First-principles data

* FeRu (No. 227), (001) face, 3.7-Å-thick slab: optB88-vdW (remark: not the ground state) E_surf 2.83 J m-2
* Ga3AsSb2 (No. 156), (11-20) face, 4.3-Å-thick slab: revPBE IP 4.78 eV
* Fe2CoAu (No. 47), (110) face, 8.7-Å-thick slab: DFT (PBE) (remark: doubtful) spin polarization near the Fermi level -74.80 %
* Zn3STe2 (No. 156), neutral tellurium vacancy defect (VTe) (site 3 of 4), 36 atoms per supercell, pure elements as reference: DFT (PBEsol) ΔEf 2.75 eV
* RuTi (R-3m): MS2 electronic DOS in a window of about ±0.4 eV centered on the Fermi energy 0.245 states/eV per atom
* Sr2GaVO6 (No. 225): PBEsol+U conduction-band effective mass 1.58 m_e
* rutile VO2 (No. 136), (001) face, 4.2-Å-thick slab: DFT-LDA electronic DOS in a window of about ±0.2 eV centered on the Fermi energy 0.395 states/eV per atom, spin polarization near the Fermi level 92.02 %, largest local spin magnetic moment μ_spin 0.725 μ_B
* TaS2 (No. 166): PBE+D3(BJ) electronic DOS in a window of about ±0.4 eV centered on the Fermi energy 0.430 states/eV per atom
* TaVC2 (No. 166): DFT (PBE) electronic DOS in a window of about ±0.2 eV centered on the Fermi energy 0.397 states/eV per atom, mean carrier speed at the Fermi energy 5.015 10⁵ m/s
* TaWS2Se2 (No. 156), neutral tantalum-on-tungsten antisite (TaW), 24 atoms per supercell, pure elements as reference: LAK (remark: doubtful: it includes the strain energy of another functional's geometry) ΔEf -0.88 eV
* TiO2(B) (C2/m), (100) surface, 11.6 Å film: DFT (PBEsol) (remark: doubtful: a label or description may not fit the structure that was computed) E_surf 1.55 J m-2 [expt.: TiO2 (rutile, P42/mnm): mean surface energy = 2.2 J/m² (anhydrous surface)]
* ordered In0.4Ga0.6As0.8Sb0.2 (No. 8), (010) face, 4.2-Å-thick slab: revTPSS IP 5.10 eV